Computed values

Within r2SCAN, orthorhombic Be4 Ga2 Ge2 Si3 Th5 (space group Cmcm) is found to have a formation energy of -0.60 eV per atom. Within r2SCAN, tetragonal Sc-Mg-Rh compound ScMg2Rh2 (space group I4/mmm) is found to have a density of 5.93 g/cm³, an energy above competing phases of 4 meV/atom, a cohesive energy of 4.36 eV/atom and a states at Fermi level of 0.35 per eV per atom. trigonal Mn-Co-Pd compound Mn2Co3Pd7 (space group P-3m1) was studied in r2SCAN, where its bulk modulus equals 154 GPa. Zr14O3N13 (space group Pm) was studied in PBEsol, where its density equals 7.06 g/cm³, its energy above competing phases equals 68 meV/atom and its states at Fermi level equals 0.18 per eV per atom. trigonal Si5C5H2 (space group P-3m1) was studied in r2SCAN+rVV10, where its computed band gap equals 2.27 eV. The (010) surface of monoclinic thorium titanate (ThTi2O6) (space group C2/m) was studied in r2SCAN, where its surface energy equals 1.02 J/m². trigonal Ni-Zn-Ga compound Ni2Zn3Ga (space group P-3m1) was studied in r2SCAN, where its formation energy equals -0.20 eV per atom. Sr7Cu24PdO32 (space group Cmm2) was studied in r2SCAN+U, where its shear modulus equals 44 GPa and its Young's modulus equals 113 GPa. Within r2SCAN, monoclinic barium zirconium nitride (BaZr4N6) (space group C2/c) is found to have a shear modulus of 49 GPa and a Young's modulus of 132 GPa. Lu2Se3 (space group P-1) was studied in r2SCAN, where its net magnetic moment equals 0.00 μB per atom. Within r2SCAN, Ba5SrMg2Si4O16 (space group P2) is found to have an electronic permittivity by r2SCAN of 3.24. trigonal Ni-Pt compound NiPt2 (space group P-3m1) was studied in r2SCAN, where its shear modulus equals 92 GPa and its Young's modulus equals 243 GPa.